gaseous NbF4(OiPr), name: tetrafluoro(isopropoxo)niobium; ωB97M-V//ωB97X-D3(BJ) (remark: the ion is at best metastable); cation relaxation energy (E_relaxed − E_neutral geometry) -1.60 eV
gaseous LaH(OiPr)2, name: hydridodiisopropoxolanthanum; ωB97M-V//ωB97X-D3(BJ); energy of the optimised, rearranged cation relative to the vertically ionised molecule -1.70 eV; energy of the relaxed anion relative to the anion at the neutral geometry -0.04 eV